amorphous InGaZnO4 of low density (4.75 g/cm³), Ga atom (bonded to 3 O; to 4 O without the defect; 1.73 Å from the defect) at an O vacancy (charge 0; the missing O was bonded to 2 Ga and 1 Zn; nearest metals Zn at 1.3 Å, Ga at 1.6 Å, Ga at 1.7 Å, Ga at 3.5 Å and In at 3.8 Å)
functional: r2SCAN
remark: not checked against measurements; a learned potential made the glass; with the core hole its sign may differ
Ga 1s BE shift (initial state only) vs. mean Ga BE of the defect-free film: 0.37 eV
Ga 1s binding energy shift without final-state effects, relative to the same atom in the absence of the defect: 0.63 eV